P2-NaCoO2 in P63/mmc | r²SCAN+U | formation energy -1.52 eV/atom
2H-ScCuO₂(213̄0) in P6₃/mmc | r2SCAN | surface energy 1.11 J/m2
CH3NH3Na2InSi(BF4)2F6 in R3m | r²SCAN+rVV10 | formation energy -2.32 eV/atom
Cu3Al4Si4 in Ibam, (100) surface | PBEsol | surface energy 1.17 J/m2
rhombohedral ZrScN₂ in R3̄m | PBEsol | resistivity at 300 K of a square wire 8 nm wide 24.4 μΩ cm
PaMgCAs in P4/nmm | r2SCAN | volume 19.1 Å³/atom
Mg3TiO4 in I4/mmm | r²SCAN+U | density 3.91 g/cm³ | energy above competing phases 94 meV/atom
tetragonal Co₄MnY(101) in I4̄m2 | r2SCAN | surface energy 1.93 J/m2
HfMoTe2S2 in P3m1 | HSE06 | calculated least direct gap 0.90 eV
Sr2HgGe in Fm-3m, temperature: 300 | r2SCAN | lattice thermal conductivity in its best direction at 300 K by the Boltzmann equation in r2SCAN 0.94 W/(m K) | mean lattice thermal conductivity with one isotope of each element at 300 K by the Boltzmann equation in r2SCAN 0.94 W/(m K) | share of the heat-carrying phonons' scattering that is by four-phonon collisions in r2SCAN at 300 K 12 % | free path beyond which half of the heat is carried at 300 K by the Boltzmann equation in r2SCAN 3.7 nm | lattice thermal conductivity along a at 300 K by the Boltzmann equation in r2SCAN 0.94 W/(m K) | lattice thermal conductivity along b at 300 K by the Boltzmann equation in r2SCAN 0.94 W/(m K)
tetragonal GaAuTe₂ in P4₂/mbc | r²SCAN+rVV10 | density 7.89 g/cm³ | energy above competing phases 69 meV/atom | cohesive energy 3.15 eV/atom | states at Fermi level 0.03 per eV per atom
α-Bi₂O₅Se | r²SCAN+rVV10 | density 7.61 g/cm³ | energy above competing phases -52 meV/atom | cohesive energy 4.01 eV/atom